r2SCAN+rVV10 gives the neutral V_Sc defect in ScTiCu4Al2 in P4/mmm (supercell of 32 atoms) a DOS near E_F (about ±0.4 eV) of 0.398 states/eV per atom.